{"compound": "cubic zinc-blende BeO with 8.33% of the cations substituted by Mg", "system": "cell and ions relaxed to zero stress, single Be44Mg4O48 SQS cell", "method": "r2SCAN", "remark": "not checked against measurements", "a-axis lattice constant [angstrom]": 3.862}
{"compound": "second transition state in the aqueous oxidation of the Si-Si bond of SiF3-SiH2F (a cluster model of silicon) by HO2⁻", "system": "3 further explicit waters, etchant at 1 mol/L, multistep oxidation; at this point: Si-O forms, Si-O breaks and H transfer", "method": "ωB97M-V/SMD//B3LYP-D4", "Wiberg bond index (WBI) for the Si-Si bond to the departing group": 0.86, "partial charge on the central Si from IAO population analysis [e]": 1.61, "IAO charge q(Si) of the leaving atom [e]": 0.78}
{"compound": "wet-etch step in which aqueous F⁻ breaks the Ge-Si bond of the SiGe cluster model GeH2(SiH3)-SiH3", "system": "microsolvated by 2 extra waters, 1 mol/L etchant, direct reaction without forming an adduct, not the most favorable path found", "method": "ωB97M-V/C-PCM//B3LYP-D4", "remark": "this method missed its lab check; ωB97M-V's barriers for Ge and SiGe are far above those from measured etch rates", "effective activation Gibbs energy at 25 °C (maximum rise above the lowest preceding minimum, reactants included) [kJ/mol]": 148.9}
{"compound": "m-HfO2", "system": "complex of a substitutional carbon impurity at the oxygen site and a substitutional tin impurity at the hafnium site, O site with Hf coordination number 4 and average bond distance 2.20 Å, supercell moment 1 μB for charge -1, 0 μB for charge -2", "method": "r2SCAN + one-dimensional multiphonon theory with HSE06 coupling", "remark": "one charge is never the lowest (negative U); the host also self-traps holes; from an extrapolated curve; other routes probably dominate; such values missed their lab check badly, and real capture can be far faster", "σp(T = 300 K) for direct multiphonon capture of a hole at a defect of charge -2 [cm²]": 2.9e-20}
{"compound": "hydrogen-passivated germanium (111) surface", "system": "reaction GeH3SiH3(g) + H* → GeH3* + SiH4(g) (exchange with a surface group; the molecule's Ge atom gives one of its own H atoms to the leaving group, and takes the surface's) at a surface Ge atom, 1.25 nm² surface cell", "method": "RPBE//r2SCAN+rVV10", "remark": "not checked against measurements", "activation energy from the adsorbed state [eV]": 1.40, "ETS − E(separated reactants) [eV]": 1.59, "barrier for the back reaction of the adsorbed products [eV]": 1.68, "overall kinetic barrier for reaction and desorption (largest cumulative climb between any state and a later one) [eV]": 1.59}
{"compound": "bare 4H polytype SiC(11-20)", "system": "etch step CH3F(g) → CH3 (on 1 Si) + F (on 1 Si) (CH3F breaking its C-F bond), 1.07 nm² surface cell", "method": "r2SCAN+rVV10", "remark": "not checked against measurements", "reaction energy ΔE for the same dissociation step (most stable product found relative to the isolated reactants, possibly bonded differently than in the equation) [eV]": -4.38}
{"compound": "rhombohedral LaAlO3", "space_group": "R-3c", "system": "migration of the silicon interstitial, path: the lowest for long-range travel, charge 0", "method": "PBEsol", "remark": "depends on the cell's size; not checked against measurements", "migration barrier Em [eV]": 1.72}
{"compound": "β-ZrF4(100)", "system": "ligand transfer F* + HCOOH → HCOO* + HF, which hands HCOO to a top Zr atom (originally bonded to 6 F), 1.54 nm² cell", "method": "RPBE//r2SCAN+rVV10", "remark": "not checked against measurements", "ΔE_ads before reaction (negative if bound) [eV]": -0.53, "reaction energy from the separated reactants to the adsorbed products, before desorption [eV]": 0.62, "ΔE_rxn (separated reactants → separated products, lowest-energy surface configuration found) [eV]": 0.30}
{"compound": "TaN", "space_group": "P-6m2", "system": "unsupported Ø 1.56 nm nanowire with [2-1-10] axial orientation, made, periodic Ta26N26 cell of 52 atoms, current parallel to the wire, at 300 K", "method": "RPBE on rescaled r2SCAN geometries", "remark": "not checked against measurements", "ballistic conductance [G₀]": 11.8, "ballistic conductance normalised to cross-sectional area [×10¹⁵ S/m²]": 0.470, "bulk-normalized ballistic conductance per area": 11.4, "conductivity ratio σ/σ_bulk assuming equal, constant relaxation times": 10.5, "majority-spin fraction of the ballistic conductance [%]": 55}
{"compound": "γ-InSe (R3m) with 6.25 at.% of the Se sublattice occupied by As (1.1×10^21 cm^-3)", "system": "bulk layered material, dopants in the neutral charge state, periodically repeated, on the site beside 3 In below the midplane of its layer (along z), pristine-host r2SCAN+rVV10 cell, 3m point symmetry, without SOC", "method": "TASK on r2SCAN+rVV10 geometries", "remark": "not checked against measurements; another form is close in energy, and other methods may prefer it", "ΔEV on doping (host-core aligned) [eV]": 0.262, "spectral weight PKm(k) of the valence band edge state [%]": 91, "As character of the VBM [%]": 9.7, "energy shift of the bottom of the conduction band on doping, with the cores of the host atoms lined up [eV]": 0.078, "band-unfolding weight of the CBM state [%]": 93, "As contribution to the conduction band minimum [%]": 1.4}
{"compound": "bare Mo(110) surface", "system": "Mg atom (bonded to 4 C, and to 3 Mo of the surface) of intact adsorbed MgCp2, surface coverage 0.89 nm⁻²", "method": "r2SCAN ΔSCF on r2SCAN+rVV10 geometries", "remark": "not checked against measurements; partly dissociated, with a bond stretched by over 18%", "core-level Mg 2p3/2 binding-energy shift (relative to Mg bonded to 10 C in gaseous MgCp2, after adding the adsorbate-free surface's work function) [eV]": -2.24, "initial-state part of the Mg 2p3/2 shift (relative to Mg bonded to 10 C in gaseous MgCp2, after adding the adsorbate-free surface's work function) [eV]": 0.85, "final-state (screening) part of the Mg 2p3/2 shift (relative to Mg bonded to 10 C in gaseous MgCp2, after adding the adsorbate-free surface's work function) [eV]": -3.09}
{"compound": "β-Si3N4(0001) with 6.0 F and 6.0 NH per nm²", "system": "C atom (in C2H5; bonded to 3 H and C) of reacted AlEt3 (split into C4H10AlF (with F from the slab, on F) and C2H5 (on Si)), coverage 0.67 per nm²", "method": "r2SCAN+rVV10", "remark": "other products may be lower", "minimum C–H bond length [angstrom]": 1.09, "d_max(C–H) [angstrom]": 1.10, "internuclear distance of the carbon-carbon bond [angstrom]": 1.53, "vertical distance above the highest heavy atom of the adsorbate-free surface [angstrom]": 1.1}
{"compound": "H atom trapped in an O vacancy in amorphous In-Ga-Sn-Zn oxide (In:Ga:Sn:Zn = 2:1:1:2)", "method": "r2SCAN", "remark": "a learned potential made the glass; not checked against measurements; in r2SCAN it would probably ionise first at some sites", "std. dev. over sites of the lowest single-hop barrier, H from metal to hydroxyl, charge +1 [eV]": 0.27}
{"compound": "hydroxylated α-Al2O3(1-102) surface with 4.1 terminal and 4.1 bridging OH groups per nm²", "system": "band of the O-H stretch of hydrogen-bonded OH bonded to three Al (the 2nd highest in wavenumber of 3 such; one mode per cell) at the reacting site after the step O-H* + SiMe3(NMe2) → O-SiMe3* + HNMe2, cell area 1.2 nm²", "method": "rev-vdW-DF2", "remark": "the product may have lower forms", "mean internuclear distance r of the bonds taking part in the stretch [angstrom]": 1.027}
{"compound": "diffusion of the pair of substitutional Sn and a vacancy on Si sites in bulk C11b MoSi2", "method": "RPBE", "remark": "not checked against measurements", "migration activation energy [eV]": 0.80}
{"compound": "Si3N4 on the polar faces of Al0.25Ga0.75N", "system": "Si atom (bonded to 4 N at 1.71 to 1.78 Å; 3.4 Å from the defect's centre; 3.2 Å into the amorphous Si3N4 from the interface at the N face (000-1) of Al0.25Ga0.75N) at an N vacancy (charge +3; 4.0 Å into the amorphous Si3N4 from the interface at the N face (000-1) of Al0.25Ga0.75N) in a stack", "method": "r2SCAN ΔSCF on HSE06 geometries", "remark": "atoms' shifts narrowly missed their lab check; one small model of the interface; the frozen core made Si's shifts 12% too large in test molecules", "Si 2p CLS vs. mean BE inside defect-free a-Si3N4 [eV]": 1.06}
{"compound": "alpha-quartz SiO2", "space_group": "P3221", "system": "Zr on Si's site next to interstitial O, charge +1, spin 1/2, about C1 symmetry, nucleus: Zr with 6 O at 1.89 to 2.52 Å, part of the defect, 2.32 Å from the atom with the most spin", "method": "HSE06", "⁹¹Zr quadrupole coupling constant CQ [MHz]": -66.3, "EFG asymmetry parameter η": 0.33, "integrated spin magnetization in the atom's Voronoi volume [electrons]": -0.004, "integrated s spin density inside the atomic PAW sphere [electrons]": -0.001, "atomic d spin population ρd (PAW sphere) [electrons]": -0.004}
{"compound": "tetragonal Pb0.667Ca0.333TiO3 with a 180° domain wall parallel to (100)", "system": "one randomly disordered 180-site structure", "method": "PBEsol on r2SCAN+rVV10 geometries", "remark": "not checked against measurements; the walls aren't all flat", "domain wall formation energy per unit area [mJ/m²]": 170, "mean domain-wall motion barrier (rigid planar wall, one step) [mJ/m²]": 153}
{"compound": "gaseous ZnCp", "system": "name: (cyclopentadienyl)zinc", "method": "binary-encounter-Bethe (BEB) theory on G0W0 levels//ωB97X-D3(BJ)", "remark": "not checked against measurements", "electron-impact total ionization cross section (TICS) at 50 eV [Å²]": 14.4, "electron-impact total ionization cross section (TICS) at 70 eV [Å²]": 15.1, "electron-impact total ionization cross section (TICS) at 100 eV [Å²]": 14.8, "electron-impact total ionization cross section (TICS) at 200 eV [Å²]": 12.1, "electron-impact total ionization cross section (TICS) at 500 eV [Å²]": 7.43, "electron-impact total ionization cross section (TICS) at 1000 eV [Å²]": 4.65}
{"compound": "gaseous MoI5", "system": "name: molybdenum pentaiodide", "method": "G0W0@ωB97X-D3(BJ)//ωB97X-D3(BJ)", "remark": "not checked against measurements", "negative of the energy of occupied level 1 relative to vacuum, counted from the highest, degenerate levels grouped [eV]": 8.2, "negative of the energy of occupied level 2 relative to vacuum, counted from the highest, degenerate levels grouped [eV]": 8.6, "negative of the energy of occupied level 3 relative to vacuum, counted from the highest, degenerate levels grouped [eV]": 9.0, "negative of the energy of occupied level 4 relative to vacuum, counted from the highest, degenerate levels grouped [eV]": 9.2, "negative of the energy of occupied level 5 relative to vacuum, counted from the highest, degenerate levels grouped [eV]": 9.6, "negative of the energy of occupied level 6 relative to vacuum, counted from the highest, degenerate levels grouped [eV]": 10.8}
{"compound": "gaseous SiCl3(iPr-amd)", "system": "name: trichloro(N,N'-diisopropylacetamidinato)silane", "method": "PBE0-D3(BJ)//ωB97X-D3(BJ)", "remark": "not checked against measurements", "vertical IE [eV]": 8.45, "adiabatic IE [eV]": 8.07, "electron affinity (adiabatic) [eV]": 0.42, "E(neutral) − E(anion) at the anion's equilibrium geometry [eV]": 1.80}
{"compound": "cubic diamond (C)", "system": "sodium substitutional, spin-polarized, total moment 1 μB at charge state -2 and 0 μB at charge state -3", "method": "r2SCAN", "remark": "an unsure charge correction", "mass-weighted atomic displacement between the relaxed -2 and -3 charge states [amu^½ Å]": 0.67, "maximum atomic displacement between charge states -2 and -3 [angstrom]": 0.12}
{"compound": "amorphous indium gallium oxide with an atomic In:Ga ratio of 3:1", "system": "O vacancy holding one H (charge 0; as H on metal; the missing O was bonded to 2 In and 1 Ga; nearest metals In at 2.0 Å, Ga at 2.2 Å, Ga at 2.9 Å, In at 3.3 Å and In at 3.6 Å)", "method": "LAK on r2SCAN geometries", "remark": "not checked against measurements; a learned potential made the glass; it may ionize in a larger cell; this form is never the stable one in HSE06", "standard deviation σ of the entire In, Ga and H hyperfine pattern in ESR [mT]": 721.4, "root-mean-square width of the entire electron spin resonance spectrum arising from indium, gallium and hydrogen hyperfine interactions (neglecting the nucleus that broadens it most) [mT]": 34.8, "fractional spin participation ratio in a supercell of approximately 180 atoms": 0.029}
{"compound": "interstitial H in the Si3N4/Si(001) interface region", "system": "distance to interface 2 = 1.5 Å, in a-Si3N4, CN(N) = 1 at q = +1, CN(Si) = 1 at q = -1", "method": "r2SCAN", "remark": "one site in one model; one charge is only metastable; its depth differs with its charge; the same calculation in HSE06 missed its lab check", "trap energy ET − EV for the +1/-1 transition, referenced to the Si valence band [eV]": 1.07}